DFT results

| Compound | Symmetry | System | Functional | Remark | Result |
|---|---|---|---|---|---|
| MgO6Si2Zn | C2/c, monoclinic | - | r2SCAN | - | energy of formation -2.81 eV/atom |
| K2VNbO6 | Fm-3m | - | PBEsol | without LO-TO splitting | top optical phonon 845 cm-1 |
| HfW3C2 | P63/mmc | - | LAK | doubtful: it includes the strain energy of another functional's geometry | energy of formation 0.21 eV/atom |
| Ge3Si | P6_3mc, hexagonal | shear strain of +1.5% between the [0001] and [1-100] directions | PW91 | - | calculated band gap 0.20 eV |